DFT results

LAK on r²SCAN geometries gives an O atom (neighbours Ga at 1.81 Å (which has 4 O), Ga at 1.82 Å (3 O), Zn at 1.99 Å (5 O); 2.82 Å from the defect) at an O vacancy (charge +1; the missing O was bonded to 2 Ga and 1 Zn; nearest metals Ga at 1.8 Å, Ga at 1.9 Å, Zn at 2.7 Å, Ga at 3.5 Å and Zn at 3.6 Å) in amorphous In-Ga-Zn oxide (In:Ga:Zn = 1:3:2) (remark: not checked against measurements; a learned potential made the glass; this form is never the stable one in HSE06) a ¹⁷O isotropic hfcc of -34.0 MHz, a principal value of A(¹⁷O) with the smallest magnitude of -21.2 MHz, a principal ¹⁷O hyperfine coupling constant of intermediate magnitude of -21.4 MHz and a largest-magnitude principal component of the oxygen-17 hyperfine interaction of -59.5 MHz. LAK on r²SCAN geometries predicts that an O atom (neighbours Ga at 1.83 Å (which has 4 O), Ga at 1.92 Å (3 O), Ga at 1.92 Å (5 O); 3.17 Å from the defect) at an O vacancy (charge +1; the missing O was bonded to 2 Ga; nearest metals Ga at 1.9 Å, Ga at 2.9 Å, Ga at 3.1 Å, Ga at 3.4 Å and Ga at 3.5 Å) in amorphous-phase Ga2O3 (remark: not checked against measurements; a learned potential made the glass; this form is never the stable one in HSE06) has a ¹⁷O isotropic hfcc of -86.0 MHz, a principal value of A(¹⁷O) with the smallest magnitude of -73.0 MHz, a principal ¹⁷O hyperfine coupling constant of intermediate magnitude of -74.0 MHz and a largest-magnitude principal component of the oxygen-17 hyperfine interaction of -110 MHz. HSE06 on r²SCAN geometries predicts that an O atom (neighbours Ga at 1.80 Å (which has 4 O), Zn at 1.94 Å (4 O), In at 2.22 Å (6 O); 2.55 Å from the defect) at an O vacancy holding two H (charge +1; as two H on metals; the missing O was bonded to 2 In, 1 Ga and 1 Zn; nearest metals Ga at 1.7 Å, Zn at 2.0 Å, In at 2.6 Å, In at 2.9 Å and Ga at 3.1 Å) in low-density non-crystalline InGaZnO4 (mass density 5.53 g/cm³) (remark: a learned potential made the glass; the structure isn't a minimum in HSE06; this form is never the stable one in HSE06) has a ¹⁷O isotropic hfcc of -18.6 MHz, a principal value of A(¹⁷O) with the smallest magnitude of -11.1 MHz, a principal ¹⁷O hyperfine coupling constant of intermediate magnitude of -11.3 MHz and a largest-magnitude principal component of the oxygen-17 hyperfine interaction of -33.4 MHz. r2SCAN predicts that an O atom (neighbours Zn at 1.94 Å (which has 4 O), Ga at 2.00 Å (5 O), In at 2.24 Å (5 O), In at 2.26 Å (5 O); 2.63 Å from the defect) at interstitial H (charge 0; as H on metal; nearest metals Zn at 1.7 Å, Zn at 1.8 Å, In at 2.9 Å, In at 3.3 Å and In at 3.5 Å) in amorphous mixed oxide of indium, gallium and zinc in the atomic proportions 2:1:2 (remark: a learned potential made the glass; the structure isn't a minimum in HSE06; this form is never the stable one in HSE06) has a ¹⁷O isotropic hfcc of -23.5 MHz, a principal value of A(¹⁷O) with the smallest magnitude of -7.7 MHz, a principal ¹⁷O hyperfine coupling constant of intermediate magnitude of -8.0 MHz and a largest-magnitude principal component of the oxygen-17 hyperfine interaction of -54.9 MHz.